Computed values

crystal & space group & case & functional & remark & isotropic hyperfine parameter a for ²⁷Al [MHz] & axial part b of the aluminum-27 hyperfine interaction (A∥ = A_iso + 2b) [MHz] \\
\hline
α-Al2O3 & R-3c, No. 167 & carbon-on-oxygen substitution (C_O), charge +3, spin 1/2, about C1 symmetry, nucleus: Al with 5 O at 1.85 to 1.97 Å and 1 C at 2.18 Å, 2.18 Å from the atom with the most spin & DD-PBE0 on HSE06 geometries & the isotropic part lacks core polarization & 12.6 & 6.09 \\
AlN & - & pair made of a carbon-on-nitrogen substitution and a nitrogen vacancy defect (C_N–Vac_N), charge +3, spin 1/2, about Cs symmetry, nucleus: Al with 4 N at 1.88 to 1.92 Å, 4.82 Å from the atom with the most spin, mean of 2 alike & HSE06 & the isotropic part lacks core polarization & 4.94 & 1.61 \\